Computed values

PH3 on bare low-quartz SiO2(0001) with siloxane bridges, coverage 0.70 per nm², intact by rev-vdW-DF2//r2SCAN+rVV10 (remark: not checked against measurements) -> adsorption energy (negative if bound) -0.16 eV